When BeInAlS$_{4}$ (I$\bar{4}$) is calculated with GGA-PBEsol, the relative permittivity ε$_{r}$ (electronic contribution, averaged over directions) is 5.749, the orientationally averaged refractive index in the long-wavelength limit is 2.398 and the extraordinary minus ordinary refractive index is -0.032.

When Ti$_{2}$ZrS$_{4}$Se$_{2}$ (P3m1) (biaxial ε$_{∥}$ = +1%, (0001) plane) is calculated with r2SCAN+D3(BJ), the atomic volume is 21.5 Å³/atom.

We ran mBEEF on TiPdB (P$\bar{3}$m1) and found that its density of states N(E) averaged over approximately E$_{F}$ ± 0.2 eV is 0.377 states/eV per atom.

When ordered ZrS$_{1.5}$Te$_{0.5}$ (P3m1) (constrained to the Sn$_{2}$S$_{3}$Te lattice) is calculated with r2SCAN+rVV10, the density of states N(E) averaged over approximately E$_{F}$ ± 0.2 eV is 0.215 states/eV per atom.